First-principles data

Within transition-state theory on r2SCAN+rVV10, one H2O molecule in amorphous As2Se3 (at one cell's bottleneck, centred 2.07 Å from the nearest atom of the undisturbed glass, closest contact H to Se 2.15 Å) (remark: not checked against measurements; a learned potential made the glass; may hold only below about 10^3 Pa; one of the path's saddles is unconfirmed, so the barrier may be too low; a lower path may be missing; uncertain by an order of magnitude or more; a real film may be far more permeable) is found to have a log10 of the permeability in mol/(m s Pa) (that cell's, dilute gas, 25 °C) of -23.3.
Within HSE06 on r2SCAN geometries, an O atom (bonded to 1 In, 1 Ga and 1 Zn; to 2 In, 1 Ga and 1 Zn without the defect; 3.05 Å from the defect) at an O vacancy (charge 0; the missing O was bonded to 2 In and 1 Ga; nearest metals In at 1.4 Å, Ga at 1.8 Å, In at 2.9 Å, In at 3.3 Å and Zn at 3.5 Å) in In-Ga-Zn oxide (amorphous, 3:1:1 metal atomic ratio) (remark: such values missed their lab check; a learned potential made the glass; includes a lasting rearrangement of the glass) is found to have a quadrupole coupling C_Q of ¹⁷O of 5.96 MHz.